We ran TASK on O_i near the a-Al2O3/bixbyite In2O3(001) interface (0.0 Å into the amorphous Al2O3 from interface 2, bonded to 2 Al + 1 O at charge +2, bonded to 4 In at charge -2) (remark: one site in one model; one charge is only metastable; the glass itself may hold the carrier; not converged with the cell's size; the same calculation in HSE06 missed its lab check) and found that its +2/+1 thermodynamic transition level with respect to the VBM of bixbyite In2O3 is 0.46 eV.
When an ordered monolayer of the phosphonic acid C6H6F9O3P (R-PO(OH)2 → RPO3H* + ½ H2, R = 1H,1H,2H,2H-perfluorohexyl) on bare Ta(110) substrate (2.61 molecules per nm², 1 per cell) is calculated with rev-vdW-DF2 (remark: this kind of calculation missed its lab check; such changes were mostly too negative), the overlayer-induced change in work function ΔW is -0.92 eV.
When the reaction NiCp2* → Ni(Cp)* + (Cp)* on Ni/Si-terminated NiSi(111) precovered with 1.3 (Cp) per nm² (1.54 nm² cell) is calculated with rev-vdW-DF2 (remark: this method missed its lab check on clean surfaces' barriers; any barrier to entering the layer is left out; the saddle is mainly another motion than the bond's breaking), the transition-state level on the energy profile, with the gas-phase reactant as zero is -0.42 eV.
We ran harmonic transition-state theory on RPBE//rev-vdW-DF2 on the reaction Si2Cl6* → 2 SiCl3* on Si-terminated tetragonal MoSi2(112) precovered with 3.2 N(CH3)2 per nm² (1.24 nm² cell) (remark: DFT didn't follow the whole path; may be too fast, as any rise to the separated fragments isn't counted; further bonds break past the saddle; the reactant is unbound in this method, so this means little) and found that its log₁₀ of the forward rate constant kf (s⁻¹) at 200 °C is -29.6, its log₁₀ of the forward rate constant kf (s⁻¹) at 300 °C is -22.5 and its log₁₀ of the forward rate constant kf (s⁻¹) at 400 °C is -17.4.
When the (Mg_Zr + Si_Zr) complex in monoclinic ZrO2 (charge -1, spin 1/2, about C1 symmetry, nucleus: O with 3 Zr at 2.06 to 2.18 Å, 2.51 Å from the atom with the most spin) is calculated with r²SCAN on HSE06 geometries (remark: this charge is never the stable one; in a test radical the isotropic part was over 25% off the all-electron value), the isotropic hyperfine interaction with the oxygen-17 nucleus is -21.5 MHz and the anisotropic part b of the ¹⁷O hyperfine interaction (A∥ = a_iso + 2b) is -17.0 MHz.
We ran r²SCAN + Landauer transport on Ag at the Σ5 (310)[001] symmetric tilt grain boundary in fcc Ir (substituting for Ir, 1.07 solute atoms per nm²) (remark: this method missed its lab check on pure metals' clean boundaries; may not be converged) and found that its solute-induced increase in specific grain boundary resistance is -0.004 fΩ m², its ASR (area-specific resistance) is 0.785 fΩ m², its average electron reflection coefficient is 61.6 % and its area-normalised Landauer conductance, G/A is 0.7846 ×10¹⁵ S/m².
We ran rev-vdW-DF2 on the conversion of one adsorbed Si2H6 to 2 adsorbed SiH3 species on the molybdenum (321) surface precovered by N(CH3)2 at an areal density of 3.6 per nm² (1.11 nm² cell) (remark: this method missed its lab check on clean surfaces' barriers; an adsorbed state may be short-lived; only a state on top of the layer, and a chemisorbed one may have been missed; it may split as it lands; the layer rearranges into a higher form than its reference, and a lower one may exist; getting through the layer probably has a higher barrier; only an estimate, as no saddle converged; the top lies below the separated reactants or products) and found that its activation energy (Ea) relative to the adsorbed reactant state is -0.03 eV.
We ran r²SCAN with semicore states on an O atom (bonded to 2 In and 2 Zn at 2.00 to 2.26 Å) in amorphous indium-zinc oxide (5:1 In:Zn) (defect-free, quenched sample 4) (remark: such values missed their lab check; a learned potential made the glass) and found that its ¹⁷O C_Q is -1.77 MHz.
When the reaction Cu(hfac)(vtms)(g) + 1/2 H2(g) → Cu(s) + Hhfac(g) + vtms(g) (Hhfac: hexafluoroacetylacetone (enol), hfac: hexafluoroacetylacetonate, vtms: vinyltrimethylsilane, SiC5H12) is calculated with RPBE//rev-vdW-DF2 (remark: this method missed its lab check, putting depositions too far uphill), the reaction energy without zero-point or thermal corrections is -0.11 eV, the ΔG at 200 °C with each gas at 1 bar is -0.63 eV, the ΔG at 300 °C with each gas at 1 bar is -0.74 eV and the ΔG at 400 °C with each gas at 1 bar is -0.85 eV.
We ran DD-PBE0 on HSE06 geometries on the (Ca_Ga + Cd_Ga) complex in wurtzite GaN (space group P63mc) (charge -1, spin 1/2, about Cs symmetry, nucleus: Ca with 4 N at 2.21 to 2.25 Å, part of the defect, 2.24 Å from the atom with the most spin) and found that its ⁴³Ca quadrupolar coupling constant CQ is -2.28 MHz and its atomic spin population (Voronoi partitioning) is 0.034 electrons.
We ran r²SCAN on HSE06 geometries on Hf on Al's site next to Hf on Al's site in wurtzite AlN (space group P63mc) (charge 0, spin 1, about Cs symmetry, nucleus: Al with 4 N at 1.88 to 1.89 Å, 3.27 Å from the atom with the most spin, mean of 2 alike) (remark: the ground state is unsure; the isotropic part lacks core polarization) and found that its isotropic ²⁷Al HFCC is 11.0 MHz and its ²⁷Al dipolar hyperfine coupling b (A∥ = a_iso + 2b) is 0.80 MHz.
We ran r²SCAN with semicore states on an O atom (bonded to 1 In and 2 Ga at 1.85 to 2.12 Å) in amorphous In-Ga-Zn-O (In:Ga:Zn = 3:1:1) (defect-free, quenched sample 5) (remark: such values missed their lab check; a learned potential made the glass) and found that its ¹⁷O C_Q is 4.62 MHz.
We ran r2SCAN meta-GGA on amorphous Si3N4 with one added Ti atom (charge +1, mean over cells) (remark: a learned potential made the glass; the guest binds to a flaw of the glass in some cells) and found that its atoms-in-molecules charge of Ti in the pre-migration state is 1.76 e, its net spin moment at the start of migration is 1 μ_B, its shortest interatomic distance to Ti in the initial state of migration is 1.95 Å and its E_strain of the glass (initial state of migration) is 5.26 eV.
When an In atom (bonded to 6 O; to 5 O without the defect; 3.88 Å from the defect) at an O vacancy (charge 0; the missing O was bonded to 2 In and 1 Ga; nearest metals In at 1.5 Å, In at 1.8 Å, Ga at 2.2 Å, In at 3.6 Å and Ga at 3.7 Å) in amorphous In-Ga-Zn-O (In:Ga:Zn = 3:2:1) is calculated with r2SCAN meta-GGA (remark: such values missed their lab check, which had only other elements; a learned potential made the glass; the structure isn't a minimum in HSE06), the ¹¹⁵In quadrupole coupling C_Q (eQV_zz/h) is 235 MHz and the quadrupolar asymmetry parameter ηQ is 0.62.
When the solution-phase reaction HCl + Ge(OH)(GeH3)2(OGeH3) → GeH3(OH) + GeCl(OH)(GeH3)2 (solvent: water) (undissociated molecules at 1 mol/L in pure water, no explicit solvent) is calculated with LC-ωPBE-D3(BJ)/SMD//B3LYP-D4 (remark: checked against only a few measurements), the Gibbs free energy of reaction at 25 °C is -48.7 kJ mol⁻¹.
We ran DD-PBE0 on the N-for-O substitution in amorphous Ga-Zn oxide with 1 Ga to every 1 Zn (at an O site originally bonded to Ga at 1.85 Å, Ga at 1.89 Å, Zn at 2.12 Å, Zn at 2.25 Å, Fermi level at the conduction band minimum, against ½N2 and ½O2) (remark: a learned potential made the glass; not checked against measurements, and a related check on crystals missed; one site in one model) and found that its defect formation energy, q = +1 is 7.17 eV and its defect formation energy, q = -1 is 2.92 eV.
We ran HSE06 on r²SCAN geometries on an O atom (bonded to 2 In and 2 Ga; 3.15 Å from the defect) at an O vacancy (charge 0; the missing O was bonded to 2 In and 1 Ga; nearest metals Ga at 1.5 Å, In at 1.9 Å, In at 2.4 Å, In at 3.2 Å and Ga at 3.3 Å) in amorphous indium-gallium oxide (2:1 In:Ga) (remark: such values missed their lab check; a learned potential made the glass) and found that its ¹⁷O C_Q is 4.96 MHz.
When the reaction O-H* + SnH4 → O-SnH3* + H2 (first ligand exchange) on hydroxylated rutile SnO2(110), with 4.7 terminal OH and 4.7 bridging OH per nm² (1.29 nm² cell) is calculated with transition-state theory on HSE06-D3(BJ)//r²SCAN+rVV10 (remark: r2SCAN+rVV10 missed its lab check on barriers; sensitive to the slab's thickness), the log₁₀ of the rate of crossing the barrier from the gas, per free site, in s⁻¹, at p = 1 Torr and T = 100 °C is -7.5, the log₁₀ of the rate of crossing the barrier from the gas, per free site, in s⁻¹, at p = 1 Torr and T = 200 °C is -5.5, the log₁₀ of the rate of crossing the barrier from the gas, per free site, in s⁻¹, at p = 1 Torr and T = 300 °C is -4.1, the log₁₀ of the rate of crossing the barrier from the gas, per free site, in s⁻¹, at p = 1 Torr and T = 400 °C is -3.1, the log10 k (s⁻¹) for barrier crossing from the adsorbed state, 100 °C is -2.1 and the log10 k (s⁻¹) for barrier crossing from the adsorbed state, 200 °C is 0.9.
We ran r²SCAN+rVV10 on TiO2 in the rutile structure with Ti partially replaced by Al and Mo (2 and 1, respectively, in 8 formula units) (lowest arrangement found, stress-free, space group Imm2) (remark: not checked against measurements; another form of the cell is lower in this method; functionals give different space groups) and found that its greatest distance of any Mo atom from its ideal site is 0.17 Å.
When the recoil ejection of HfCl4 from the surface of initially bare amorphous HfO2, then modified (O replaced by 2 Cl: 5.0 per nm²) (kick along the outward normal to the group HfCl4 as a whole with ligands that it shared with its neighbours, which has 1 Hf-O, 1 Hf-Cl and 1 Cl-Hf bonds to the surface and whose Hf lies 1.94 Å below the highest atom, 1.19 nm² cell at 0 K, one trajectory after a recoil of 2.581 eV) is calculated with r²SCAN molecular dynamics (remark: may be off, as the trajectory didn't conserve energy well; a learned potential made the glass), the potential energy gained by the system at time 44.04 fs is 0.67 eV, the potential energy gained by the system at time 104.04 fs is 1.08 eV, the potential energy gained by the system at time 170.04 fs is 1.56 eV, the potential energy gained by the system at time 254.04 fs is 1.49 eV, the potential energy gained by the system at time 353.03 fs is 1.82 eV and the potential energy gained by the system at time 458.03 fs is 1.61 eV.
We ran r²SCAN ΔSCF on As on Ge's site next to Si on Ge's site in rutile GeO2 (space group P42/mnm) (charge +1, atom: O with 1 As at 1.84 Å, 1 Ge at 1.92 Å and 1 Si at 1.93 Å, 1.8 Å from the defect) (remark: such values missed their lab check) and found that its ΔEB(O 1s) relative to the perfect crystal is 0.67 eV, its initial-state O 1s binding-energy shift with respect to the pristine crystal is 0.75 eV and its final-state term of the O 1s CLS (referenced to the defect-free bulk) is -0.08 eV.
When one impact of a neutral 25 eV O atom on β-Si3N4(0001), bare and reconstructed (incident along the normal, on a line that passes 1.78 Å from N 0.8 Å below the top and 0.46 Å from Si 1.9 Å below the top, slab at 0 K, depths below the host's highest atom, negative above it) is calculated with r²SCAN molecular dynamics (remark: one trajectory, not a mean), the E_kin,proj(t = 0.5 fs) is 25.18 eV, the E_kin,proj(t = 4.1 fs) is 25.37 eV, the E_kin,proj(t = 7.7 fs) is 25.35 eV, the E_kin,proj(t = 11.3 fs) is 25.01 eV, the E_kin,proj(t = 15.6 fs) is 7.39 eV and the E_kin,proj(t = 16.2 fs) is 4.09 eV.
When the reaction H* + H* → H2(g) (recombinative desorption) at neighbouring atoms of two dimers in one row (Ge-H and Ge-H) on H-terminated Ge(001)-(2×1) under −1.5% biaxial strain (2.48 nm² cell) is calculated with HSE06-D3(BJ)//r²SCAN+rVV10 (remark: r2SCAN+rVV10 missed its lab check on barriers), the ΔE‡ is 1.70 eV, the backward barrier from the adsorbed products is 0.04 eV and the energetic span of the reaction path, desorption included (largest rise from any state to a later one) is 1.70 eV.
We ran optB86b-vdW on r²SCAN geometries on vacancy-assisted Cu migration in AuAl2 intermetallic (space group Fm-3m) (on Al's site, paired with a vacancy of Al) (remark: not checked against measurements; an upper bound; activation energies built on it missed their lab check) and found that its Em (3D) is 0.94 eV and its maximum saddle-point energy of the dopant-moving jumps, with the lowest dopant–vacancy pair as zero is 0.63 eV.
We ran HSE06 hybrid DFT on interstitial H near the GeO2/Ge(001) interface (7.7 Å into the Ge from interface 2, bonded to 2 Ge at charge +1, bonded to 1 Ge at charge -1) (remark: one site in one model; shallow levels aren't counted; its depth differs with its charge) and found that its charge state of lowest formation energy with EF at the germanium valence band edge is 1 e and its equilibrium charge state at EF = EC in Ge is -1 e.
When CH3(a) → CH2(a) + H(a) on RuAl(110)-Al/Ru is calculated with harmonic transition-state theory on r²SCAN+rVV10//rev-vdW-DF2 (remark: the same calculation in rev-vdW-DF2 missed its lab check on barriers; the slab's lower magnetic state isn't used), the log₁₀ of the forward rate constant kf (s⁻¹) at 200 °C is 10.6, the log₁₀ of the forward rate constant kf (s⁻¹) at 300 °C is 11.1, the log₁₀ of the forward rate constant kf (s⁻¹) at 400 °C is 11.4 and the log₁₀(k_−1/s⁻¹), reverse step, per site with θ = 1 for each reacting adsorbate, T = 300 °C is 7.0.
When oxygen vacancy near the HfO2/GaAs(110) interface (0.0 Å into the GaAs from interface 1, the upper (110) face of GaAs against HfO2, at a site bonded to 1 Ga + 1 Hf) is calculated with TASK (remark: one site in one model; a metastable level in HSE06; the same calculation in HSE06 missed its lab check), the Et − Ev (0/-1), GaAs is 1.17 eV and the Et − Ev (-1/-2), GaAs is 1.29 eV.
When cleavage of hydrogen from surface-bound AlHF2, with AlF2 and H both staying adsorbed, on Ni2Al3(10-11) terminated by aluminum is calculated with harmonic transition-state theory on rev-vdW-DF2 (remark: this method missed its lab check on barriers), the log₁₀ of the forward rate constant kf (s⁻¹) at 200 °C is 8.3, the log₁₀ of the forward rate constant kf (s⁻¹) at 300 °C is 9.2, the log₁₀ of the forward rate constant kf (s⁻¹) at 400 °C is 9.8, the log₁₀(k_−1/s⁻¹), reverse step, per site with θ = 1 for each reacting adsorbate, T = 300 °C is 10.8 and the log10 of the probability of reaction per surface impingement from the gas at 300 °C is 0.0.
When the reaction RhCl(CO)2* → RhCl(CO)* + CO* on Si-terminated MnP-type RhSi(011) (axes b < a < c) precovered with 7.6 Cl per nm² (1.58 nm² cell) is calculated with optB88-vdW//rev-vdW-DF2 (remark: the same calculation in rev-vdW-DF2 missed its lab check on clean surfaces' barriers; the layer rearranges into a higher form than its reference, and a lower one may exist; an adsorbed state may be short-lived), the activation energy (Ea) relative to the adsorbed reactant state is 0.56 eV.
We ran HSE06 hybrid DFT on the (S_O + S_O) complex in monoclinic Ga2O3 (in its lowest form at each charge) (remark: not checked against measurements) and found that its lowest principal value of the defect elastic dipole, q = +2, Fermi energy at the valence-band maximum (expansion positive) is 12.1 eV, its intermediate principal value of the elastic dipole tensor (positive = expansive) for charge state +2, Fermi level at the VBM is 24.2 eV and its largest principal value of the elastic dipole tensor in charge state +2 with the Fermi level at the VBM (positive for lattice expansion) is 33.6 eV.
We ran r²SCAN molecular dynamics on one impact of a neutral 5 eV O atom on a-SiO2 with 1.4 free OH/nm² (incident along the normal, on a line that passes 0.34 Å from O 0.6 Å below the top and 1.46 Å from Si 1.2 Å below the top, slab at 0 K, at the moment of the greatest force on the projectile) (remark: one trajectory, not a mean; a learned potential made the glass) and found that its force on the incident particle is 14.3 eV/Å, its nearest-neighbour projectile–O separation dNN is 1.24 Å and its vertical distance of the projectile below the host's top atom (negative above it) is -0.36 Å.
We ran PBEsol on r²SCAN geometries on vacancy-assisted Fe migration in Ti (space group P63/mmc) (on Ti's site, paired with a vacancy of Ti) (remark: not checked against measurements; a lower path may be missing) and found that its in-plane migration barrier, (001) plane is 0.62 eV and its maximum saddle-point energy of the dopant-moving jumps, with the lowest dopant–vacancy pair as zero is 0.62 eV.